{"formula": "thallium bromide (TlBr)", "sg": "P4/nmm", "xc": "PBE", "magnetic moment [μB/atom]": 0.0}
{"formula": "delta-Ni3Sb", "xc": "r2SCAN", "shear modulus [GPa]": 58, "E [GPa]": 157}
{"formula": "SrN2", "sg": "I4/mmm", "xc": "HSE06", "calculated bandgap [eV]": 0.9}
{"formula": "K2Tl2V2O7", "sg": "C2/m", "xc": "r2SCAN+U", "magnetic moment [μB/atom]": 0.0}